Computed values

We ran r2SCAN+rVV10 on a vacuum-separated ZrO2 (101) slab containing 5 cation planes and constructed from the tetragonal structure (space group P42/nmc) (indexed with a = 3.6 Å, b = 3.6 Å, c = 5.2 Å, coverage of 6 H2O per 45 Å² on each surface) (remark: not checked against measurements; some molecules are loosely bound and turn easily; sensitive to the arrangement of H) and found that its abs. face-to-face vacuum-level offset is 0.02 eV and its change in ionization potential relative to the bare film (from the bulk VBM, averaged over both surfaces) is -1.78 eV. We ran r2SCAN on r2SCAN+rVV10 geometries on a freestanding (010)-oriented monoclinic HfO2 (P21/c) thin film with a thickness of 6 cation layers (HF uptake: 2 per 26 Å² per face) (remark: not checked against measurements; sensitive to the arrangement of H) and found that its abs. face-to-face vacuum-level offset is 0.00 eV. We ran LDA on r2SCAN+rVV10 geometries on a vacuum-separated Hf0.5Zr0.5O2 (101) slab containing 5 cation planes and constructed from the tetragonal structure (space group P42/nmc) (indexing cell: 3.6 × 3.6 × 5.2 Å, cation order: alternating Hf/Zr planes, H2O coverage: 1 per 45 Å² cell on each face) (remark: not checked against measurements; sensitive to the arrangement of H) and found that its abs. face-to-face vacuum-level offset is 0.04 eV.